Calculated properties

crystal, symmetry, system, theory, "Seebeck coefficient (1e+18 cm⁻³ doping, 600 K) [μV/K]", "Seebeck coefficient (1e+19 cm⁻³ doping, 600 K) [μV/K]", "Seebeck coefficient (1e+20 cm⁻³ doping, 600 K) [μV/K]", "Seebeck coefficient (1e+21 cm⁻³ doping, 600 K) [μV/K]"
RbHoS2, "R-3m, #166", CB electrons, r2SCAN with spin–orbit coupling, -621, -423, -231, -81